Crystal & Symmetry & Case & Theory & Remark & Result \\
\hline
NbFeNi$_{2}$ & #139 & - & HSE06 & doubtful: it includes the strain energy of another functional's geometry & E$_{f}$ -0.09 eV atom⁻¹ \\
ordered Hf$_{0.5}$Ti$_{0.5}$Si$_{2}$ (110) & #22 & 8.4 Å slab & rVV10 & - & density of electronic states g(E) within roughly 0.2 eV on either side of the Fermi level 0.611 states/eV per atom \\
Zr4SnPN2 & P-6m2 & (11-20) surface, 6.7 Å film & PBEsol & - & γ$_{surf}$ 1.90 J/m^2 \\
K4H3F & I4/mmm & (100) surface, 8.2 Å film & PBEsol & - & γ$_{surf}$ 0.16 J/m^2 \\
YSc$_{5}$Rh$_{3}$Pd$_{3}$ & #44 & - & r²SCAN & - & v$_{t}$ (polycrystal) 2.244 km/s; Debye temperature Θ$_{D}$ from the average sound velocity 288.5 K \\
MoNi$_{5}$ & #65 & - & PET-OMat-S (machine-learned potential) & - & E$_{f}$ -0.05 eV atom⁻¹ \\
CrAl & #129 & - & HSE06 & - & computed band gap 0.00 eV \\
ordered AlP$_{0.2}$Sb$_{0.8}$ & #82 & - & CAM-B3LYP & - & computed width of the largest electronic gap close to E$_{F}$ 4.500 eV; computed energy gap between occupied and unoccupied states 4.500 eV \\
Sc$_{5}$BiSe$_{4}$ & #71 & - & r²SCAN & - & density of electronic states g(E) within roughly 0.4 eV on either side of the Fermi level 0.582 states/eV per atom \\
Mg$_{3}$Y$_{3}$CuSi$_{2}$ & #189 & - & HSE06 & - & density of electronic states g(E) within roughly 0.2 eV on either side of the Fermi level 0.190 states/eV per atom \\
Ba$_{2}$Zn$_{2}$Al & #12 & - & HSE06 & doubtful: it includes the strain energy of another functional's geometry & E$_{f}$ -0.17 eV atom⁻¹ \\
CaPb$_{4}$S$_{5}$ & #71 & - & HSEsol & - & computed minimum direct band gap 1.335 eV \\
Al2BPAs2 & P3m1 & (11-20) surface, 9.4 Å film & PET-OMat-S (machine-learned potential) & - & γ$_{surf}$ 0.30 J/m^2 \\
Zr$_{3}$FeCu (100) & #12 & 7.8 Å slab & r²SCAN & - & workfunction 2.82 eV \\
Ga$_{3}$Al$_{5}$N$_{4}$P$_{4}$ & #6 & - & HISS & - & computed width of the largest electronic gap close to E$_{F}$ 1.055 eV; computed energy gap between occupied and unoccupied states 1.055 eV \\
CoPt$_{3}$Ni$_{3}$ & #44 & - & PBEsol & - & lowest zone-center optical phonon frequency (negative if imaginary) 64.29 1/cm \\
trigonal Na$_{3}$InCl$_{6}$ & - & - & r²SCAN & - & computed width of the largest electronic gap close to E$_{F}$ 4.538 eV; computed energy gap between occupied and unoccupied states 4.538 eV \\
Ba$_{3}$Cu$_{6}$Si$_{2}$Ge & #12 & - & SevenNet-l3i5 (machine-learned potential) & - & E$_{f}$ -0.29 eV atom⁻¹ \\
ordered Hg$_{0.2}$Zn$_{0.8}$S & #82 & neutral hydrogen in an interstitial position, calculated in a cell of 30 atoms & r²SCAN & - & cell spin magnetic moment 0.928 μB; maximum site-projected spin moment 0.095 μB \\
ScIn$_{2}$Se$_{4}$ & #166 & two-dimensional structure, layer count 2 & rev-vdW-DF2 & - & cleavage energy E$_{cl}$ 0.31 J/m^2 \\
LaPdZnGe2 & I-4m2 & neutral Ge vacancy, 25-atom cell, from the pure elements & PBEsol & - & ΔE$_{f}$ 1.81 eV \\
BaAu$_{3}$Si & #160 & - & PBEsol & doubtful: the cell is unstable against strain in DFT & C$_{11}$ 117.8 GPa; C$_{12}$ 109.4 GPa; C$_{13}$ 58.70 GPa; C$_{33}$ 97.05 GPa; C$_{44}$ -2.87 GPa \\
WVO4 & Pmn21 & (100) surface, 4.2 Å film & r²SCAN & - & density of electronic states g(E) within roughly 0.2 eV on either side of the Fermi level 0.137 states/eV per atom; degree of spin polarisation around E$_{F}$ 97.46 %; maximum site-projected spin moment 1.189 μB \\
ZrTiN & #59 & - & r2SCAN+SOC & - & density of electronic states g(E) within roughly 0.4 eV on either side of the Fermi level 0.663 states/eV per atom \\